DFT (r2SCAN) gives AgZnSn (I4/mmm) an interband ε2 (3 eV) of 9.0 and an interband ε2 (5 eV) of 3.3. DFT (r2SCAN) gives Ti4CN2 (Cmcm, orthorhombic) an interband ε2 (0.5 eV) of 76, an interband ε2 (0.75 eV) of 61, an interband ε2 (1 eV) of 48, an interband ε2 (1.25 eV) of 38, an interband ε2 (1.5 eV) of 27 and an interband ε2 (2 eV) of 19. DFT (r2SCAN) predicts that Ti2PbC (P6_3/mmc, hexagonal) has an interband ε2 (3 eV) of 17 and an interband ε2 (5 eV) of 13. DFT (r2SCAN) predicts that Sr3Cu4Au2 (C2/m, monoclinic) has an interband ε2 (3 eV) of 8.0 and an interband ε2 (5 eV) of 3.2. DFT (r2SCAN) predicts that MgHfPdPt (F-43m, cubic) has an interband ε2 (0.5 eV) of 106, an interband ε2 (0.75 eV) of 74, an interband ε2 (1 eV) of 22, an interband ε2 (1.25 eV) of 10, an interband ε2 (1.5 eV) of 6.1 and an interband ε2 (2 eV) of 5.6. DFT (r2SCAN) gives ReAl12 (Im-3) an interband ε2 (0.5 eV) of 83, an interband ε2 (0.75 eV) of 49, an interband ε2 (1 eV) of 72, an interband ε2 (1.25 eV) of 72, an interband ε2 (1.5 eV) of 58 and an interband ε2 (2 eV) of 43. DFT (r2SCAN) predicts that ScMgAl (P6_3/mmc, hexagonal) has an interband ε2 (3 eV) of 13 and an interband ε2 (5 eV) of 7.3. DFT (r2SCAN) predicts that La3Pd4Zn4 (Immm, orthorhombic) has an interband ε2 (3 eV) of 12 and an interband ε2 (5 eV) of 6.1. r²SCAN+rVV10 predicts that La4Pt2I3 (P-3m1, trigonal) has an interband ε2 (3 eV) of 3.9 and an interband ε2 (5 eV) of 6.4. DFT (r2SCAN) predicts that Ag4AuIn (C2/m, monoclinic) has an interband ε2 (3 eV) of 5.3 and an interband ε2 (5 eV) of 3.5. DFT (r2SCAN) predicts that NbRh3 (P6_3/mmc, hexagonal) has an interband ε2 (3 eV) of 38 and an interband ε2 (5 eV) of 10. DFT (r2SCAN) predicts that ErMgAg (P-62m) has an interband ε2 (0.5 eV) of 105, an interband ε2 (0.75 eV) of 49, an interband ε2 (1 eV) of 28, an interband ε2 (1.25 eV) of 20, an interband ε2 (1.5 eV) of 19 and an interband ε2 (2 eV) of 16. DFT (r2SCAN) gives LaAgGaAl2 (Imm2) an interband ε2 (3 eV) of 16 and an interband ε2 (5 eV) of 7.7. DFT (r2SCAN) gives CaLa3Rh (Pm-3m) an interband ε2 (3 eV) of 6.7 and an interband ε2 (5 eV) of 3.8. DFT (r2SCAN) predicts that Hf3Pd2N (Cmmm, orthorhombic) has an interband ε2 (3 eV) of 12 and an interband ε2 (5 eV) of 8.6. DFT (r2SCAN) predicts that PtAg4Au (C2/m) has an interband ε2 (3 eV) of 8.1 and an interband ε2 (5 eV) of 4.5.